Within DFT (PBEsol), an arsenic substitutional on antimony (As_Sb) in triclinic Ni2Sn2Sb (P-1, triclinic) (1 out of 6) is found to have a substitution energy E_sub of -0.06 eV.